Simulation summary

Formula & Space group & Case & Theory & Average DOS within approximately ±0.4 eV of the Fermi level [states/eV per atom] \\
\hline
zirconium titanium germanide Zr₂Ti₃Ge₄ & P2₁/c & - & DFT-LDA & 0.634 \\
Ni3Cu3S8 & R-3m & - & HSE06 hybrid DFT & 0.472 \\
hafnium cobalt germanide HfCoGe & P4/nmm & Va_Co⁰, 24-site supercell & WC & 0.693 \\
lanthanum bismuth oxide La₆BiO₁₂ & R3̄ & - & DFT (PBEsol) & 0.849 \\